According to r2SCAN+rVV10, BaMgRuP [P4/nmm] (remark: elastically unstable) has a density of 4.69 g/cm3. According to r2SCAN, NiRhPtGa [I$\bar{4}$m2] has a density of 13.2 g/cm3. At the r2SCAN+U level, La7AgMn8O24 [Pm-3m] shows a density of 6.77 g/cm3. According to r2SCAN, HfNbGa [P4/nmm] (remark: elastically unstable) has a density of 10.2 g/cm3. According to r2SCAN+rVV10, Sr$_2$InTeS$_5$ [Cmc2$_1$] has a density of 4.26 g/cm3. At the r2SCAN+U level, BaCo$_2$SbF$_8$ [P$\bar{1}$] shows a density of 4.73 g/cm3. According to r2SCAN, Ba2MgPd4Sn3 [P-4m2] has a density of 7.39 g/cm3. At the r2SCAN level, UNi$_2$As$_2$ [P4/nmm] shows a density of 10.4 g/cm3. According to r2SCAN, Na$_2$Bi$_5$AuO$_{11}$ [P4/mbm] has a density of 8.32 g/cm3. At the r2SCAN level, Ti$_4$NbRh$_3$ [P4/mmm] (remark: elastically unstable) shows a density of 8.02 g/cm3. According to r2SCAN, U$_6$Ni [I4/mcm] has a density of 18.4 g/cm3. Experimentally, it has a density of 17.6 g/cm³. According to r2SCAN, Cs$_2$Cu$_3$ZrF$_{12}$ [P2$_1$/m] has a density of 4.54 g/cm3. At the r2SCAN+U level, ZnCrO(PO$_4$) [C2/c] shows a density of 4.22 g/cm3. At the r2SCAN level, BiAsO$_4$ [Pmn2$_1$] shows a density of 6.60 g/cm3. In the lab, BiAsO4 (phase not stated) shows a density of 7.14 g/cm³. At the r2SCAN+U level, Cs2UW3O12 [P2/m] shows a density of 7.01 g/cm3. According to r2SCAN, SrCuPuS$_3$ [Cmcm] (remark: elastically unstable) has a density of 6.01 g/cm3.